## ordered NBr0.5Cl0.5 (C2/c, monoclinic)
r2SCAN+rVV10 results
effective electron mass m*e (∥ [101]): 4.0 mₑ
electron effective mass along the b axis: 29 mₑ
electron effective mass me* at 27° from a: 40 mₑ

## Ba3Pd2 (R-3c, rhombohedral)
DFT (r2SCAN) results
ρλ along the worst axis: 56.6 ×10⁻¹⁶ Ω m²
transport spin polarization Pt: -21 %

## Sc2AgGa2 (C2/m, monoclinic)
DFT (r2SCAN) results
absorption cross section per particle volume (C_abs/V) for a small sphere immersed in water, 400 to 700 nm: 21 μm²/μm³
absorption cross section per particle volume (C_abs/V) for a small sphere immersed in water, 700 to 1350 nm: 6.3 μm²/μm³

## Ca2Ni7InP3 (I-4m2, tetragonal)
DFT (r2SCAN) results
remark: metallic, and in good metals electrons carry most of the heat
bulk/shear modulus ratio: 2.46
compressional wave velocity: 5.81 km s⁻¹
vt: 2.98 km s⁻¹
average acoustic velocity: 3.34 km s⁻¹
characteristic Debye temperature Θ: 410 K
minimum lattice thermal conductivity: 1.1 W/m·K

## Ni5PtZn2 (Cmmm, orthorhombic)
DFT (r2SCAN) results
Drude plasma frequency: 5.28 eV
rms band velocity at the Fermi level: 4.44 ×10⁵ m/s
ρ·λ: 9.37 ×10⁻¹⁶ Ω m²
plasma frequency along the direction where it is lowest: 5.04 eV
maximum plasma energy ħω_p: 5.41 eV
resistivity–mean free path product along the best axis: 9.05 ×10⁻¹⁶ Ω m²

## V6PtGa (Pm-3, cubic)
DFT (r2SCAN) results
number of 4p electrons per gallium atom in filled states: 2.7
centre of gravity of the occupied Ga 4p states with respect to the Fermi energy: -3.11 eV

## Pd8PtCu2 (C2/m)
DFT (r2SCAN) results
net magnetic moment μ: 0.14 Bohr magnetons per atom

## CaLaAgTe3 (P21/m, monoclinic)
r2SCAN+rVV10 results
electron effective mass me* at 3° from a: 0.28 mₑ
electron effective mass along the b axis: 0.37 mₑ
electron effective mass at 3° from the normal to the ab plane: 1.3 mₑ

## CaPd2Au4 (I4/mmm, tetragonal)
DFT (r2SCAN) results
remark: metallic, and in good metals electrons carry most of the heat
electronic thermal conductivity κe at room temperature estimated using the Wiedemann-Franz law: 60 W/m·K
bulk/shear modulus ratio: 3.61
compressional wave velocity: 3.58 km s⁻¹
vt: 1.61 km s⁻¹
average acoustic velocity: 1.82 km s⁻¹
characteristic Debye temperature Θ: 204 K
minimum lattice thermal conductivity: 0.54 W/m·K

## 1T-LiTiS2
r2SCAN+SOC results
magnetocrystalline anisotropy constant: -0.037 MJ/m³
magnetocrystalline energy: -0.015 meV per magnetic atom
spin magnetization μ₀M: 0.16 T

## SrEuAl3O7 (Cmm2, orthorhombic)
DFT (r2SCAN) results
minimum aluminum–oxygen bond distance d_min: 1.73 Å
minimum europium–oxygen bond distance d_min: 2.29 Å
minimum strontium–oxygen bond distance d_min: 2.54 Å

## ScV3O9 (C2/c, monoclinic)
DFT (r2SCAN) results
number of 3d electrons per scandium atom in filled states: 1.1
barycentre of the filled part of the Sc 3d band referenced to the valence band edge Ev: -2.50 eV
number of 3d electrons per vanadium atom in filled states: 2.9
barycentre of the filled part of the V 3d band referenced to the valence band edge Ev: -3.07 eV
number of 2p electrons per oxygen atom in filled states: 4.8
barycentre of the filled part of the O 2p band referenced to the valence band edge Ev: -1.97 eV

## BaMgInGa2 (I-4m2)
DFT (r2SCAN) results
remark: metallic, and in good metals electrons carry most of the heat
bulk/shear modulus ratio: 1.24
compressional wave velocity: 4.18 km s⁻¹
vt: 2.61 km s⁻¹
average acoustic velocity: 2.87 km s⁻¹
characteristic Debye temperature Θ: 291 K
minimum lattice thermal conductivity: 0.61 W/m·K

## Ti4CuGe3 (I4/mcm)
DFT (r2SCAN) results
Cu quadrupolar coupling constant CQ (absolute value): 11.0 MHz
highest NQR transition frequency for Cu: 5.51 MHz

## MgNiF5 (P21/c, monoclinic)
hybrid DFT (HSE06) results
theoretical Eg (direct): 3.56 eV

## Ba3CaAm2O9 (P-3m1, trigonal)
DFT (r2SCAN) results
avg. Bader vol. (Ba): 24.4 Å^3
avg. Bader vol. (Ca): 10.8 Å^3
avg. Bader vol. (Am): 14.0 Å^3
avg. Bader vol. (O): 14.6 Å^3

## TiNb14In (P4/mmm)
DFT (r2SCAN) results
partial DOS of Ti 3d states at EF per eV and Ti atom: 1.24
partial DOS of Nb 4d states at EF per eV and Nb atom: 1.00
partial DOS of In 5s states at EF per eV and In atom: 0.044
partial DOS of In 5p states at EF per eV and In atom: 0.35

## La4SiSbS2 (P2/m)
r2SCAN+rVV10 results
density of states at the Fermi energy including spin-orbit interaction: 0.30 per eV per atom

## Li2EuSiO4 (I-42m)
DFT (r2SCAN) results
average QTAIM charge of Li: 0.89 e
average QTAIM charge of Eu: 1.57 e
average QTAIM charge of Si: 3.29 e
average QTAIM charge of O: -1.66 e

## Mg6GaSn2 (Immm)
DFT (r2SCAN) results
minimum magnesium–gallium bond distance d_min: 2.77 Å
minimum magnesium–tin bond distance d_min: 2.92 Å

## Ce2HfSe5 (Pnma)
DFT (r2SCAN) results
theoretical band gap: 0.55 eV

## Sr8Au2N (C2/m, monoclinic)
r2SCAN+rVV10 results
avg. Bader vol. (Sr): 35.4 Å^3
avg. Bader vol. (Au): 56.3 Å^3
avg. Bader vol. (N): 24.2 Å^3

## K2ZnZr2F12·6H2O (P21/c)
DFT (r2SCAN) results
theoretical Eg (direct): 5.99 eV

## ThPt2B2C (I4/mmm, tetragonal)
DFT (r2SCAN) results
bare conduction-electron plasma energy Ep: 4.85 eV
minimum unscreened plasma energy over polarizations: 4.52 eV
lowest plasmon frequency: 13.12 eV
solar energy absorption of an opaque layer: 49 %
T_vis of a 10 nm film: 38 %
width of the hyperbolic region: 0.00 eV